Computed values

infinite-layer CaCuO2, neutral interstitial fluorine atom, 32-atom cell; DFT-HSE06; electronic DOS in a window of about ±0.4 eV centered on the Fermi energy: 0.155 states/eV per atom
CrB-type NbB (space group Cmcm), aluminum substituting for boron, 1 in 14; DFT-r2SCAN; electronic DOS in a window of about ±0.4 eV centered on the Fermi energy: 0.238 states/eV per atom
Sn2Ag3AuIn2Bi2 (space group P3m1); DFT-PBEsol; electronic DOS in a window of about ±0.4 eV centered on the Fermi energy: 0.420 states/eV per atom
orthorhombic Hf2Zr4GaSb2 (space group Amm2); DFT-r2SCAN; electronic DOS in a window of about ±0.4 eV centered on the Fermi energy: 0.388 states/eV per atom; Hill shear modulus: 65.61 GPa; VRH Young's modulus: 166.7 GPa; E_mix (ref. Hf6GaSb2 and Zr6GaSb2, both P-62m): -30.20 meV per atom; polycrystalline Poisson's ratio ν (Hill average): 0.271; polycrystalline P-wave velocity: 4.869 km/s
tetragonal La2CoZnBi (space group P4/mmm), magnesium substituting for zinc, 1 in 6; DFT-PBEsol; electronic DOS in a window of about ±0.4 eV centered on the Fermi energy: 0.453 states/eV per atom
orthorhombic SrPbSi (space group Pnma); DFT-HSE06; electronic DOS in a window of about ±0.4 eV centered on the Fermi energy: 0.388 states/eV per atom
Hf4CuGa (space group P4/mcc), neutral Hf vacancy, 24-atom cell; DFT-r2SCAN; electronic DOS in a window of about ±0.4 eV centered on the Fermi energy: 0.924 states/eV per atom
tetragonal MgWPd6 (space group P4/mmm); HSEsol; electronic DOS in a window of about ±0.4 eV centered on the Fermi energy: 0.267 states/eV per atom
tetragonal MgY2Cu2 (space group P4/mbm); r2SCAN+D3(BJ); electronic DOS in a window of about ±0.4 eV centered on the Fermi energy: 0.814 states/eV per atom
Zr4TaN4 (space group I4/m), neutral Ta-on-Zr antisite, 36-atom cell; r2SCAN+SOC; electronic DOS in a window of about ±0.4 eV centered on the Fermi energy: 0.298 states/eV per atom
YPt2B2C (space group I4/mmm), N substituting for C, 20% N; r2SCAN+SOC; electronic DOS in a window of about ±0.4 eV centered on the Fermi energy: 0.276 states/eV per atom
D019 MoIr3, calcium substituting for iridium, 1 in 18; vdW-DF3-opt1; electronic DOS in a window of about ±0.4 eV centered on the Fermi energy: 0.711 states/eV per atom
Sc4C2Bi (space group R-3m), Ge substituting for Bi, 1 in 4; DFT-PBEsol; electronic DOS in a window of about ±0.4 eV centered on the Fermi energy: 0.568 states/eV per atom
NaCl-type PuP; BEEF-vdW; electronic DOS in a window of about ±0.4 eV centered on the Fermi energy: 2.581 states/eV per atom; spin polarization around the Fermi energy: 98.28 %; highest spin moment of any atom: 4.981 μ_B; vs lab value: ordered moment = 0.77 μB (NaCl type, for Pu, neutron diffraction)
tetragonal CaAu2Si2 (space group I4/mmm), neutral vacancy on the calcium sublattice, 25-atom cell; r2SCAN+SOC; electronic DOS in a window of about ±0.4 eV centered on the Fermi energy: 0.339 states/eV per atom
Hf3ZrC4 (space group P4/mmm), neutral H interstitial, 32-atom cell; HISS; electronic DOS in a window of about ±0.4 eV centered on the Fermi energy: 0.088 states/eV per atom